According to DFT (r2SCAN), MgCoIn2 intermetallic in #44 has an average spin moment ms per Co site including the moments it induces of 0.97 μ_B.
According to r2SCAN+rVV10, C6H14Cl4N4 in #58 has a 2p-projected electron count per C site in the occupied bands of 2.6, a centroid of the occupied C 2p PDOS (E_VBM = 0) of -5.27 eV, a 1s-projected electron count per H site in the occupied bands of 0.5, a centroid of the occupied H 1s PDOS (E_VBM = 0) of -7.22 eV, a 2p-projected electron count per N site in the occupied bands of 3.9 and a centroid of the occupied N 2p PDOS (E_VBM = 0) of -7.77 eV.
At the DFT (r2SCAN) level, CeZn2Al2 in I4/mmm shows a log-log slope of magnetic moment versus volume of 0.66 and a hydrostatic bulk modulus of 79.7 GPa.
At the r2SCAN+rVV10 level, the vanadium telluride V2Te3 in #12 shows an elastic constant C46 of -1.9 GPa.